r2SCAN predicts that GeSnZr (Cmcm) has an ε2 at 0.5 eV excluding the intraband (Drude) term of 64, an ε2 at 0.75 eV excluding the intraband (Drude) term of 43, an ε2 at 1 eV excluding the intraband (Drude) term of 31, an ε2 at 1.25 eV excluding the intraband (Drude) term of 30, an ε2 at 1.5 eV excluding the intraband (Drude) term of 28 and an ε2 at 2 eV excluding the intraband (Drude) term of 30.